DFT results

formula	case	theory	remark	vertical charge transition level above the Si VBM (charge -1 → 0) [eV]	Franck-Condon relaxation energy in charge state 0 after the vertical transition from -1 [eV]	ΔQ between the relaxed geometries of charge states 0 and -1 [amu^½ Å]
a Si vacancy near the interface of SiO2 on Si(001) (model 3)	3.3 Å into the Si from interface 2, at a site bonded to 4 Si	HSE	one site in one model; one charge is only metastable; a nearby site is lower; a lower state of another sort isn't counted; includes a wider rearrangement of the stack; the defect moves or rebonds away from this site; this method missed its lab check; includes rebonding	0.68	0.55	12.0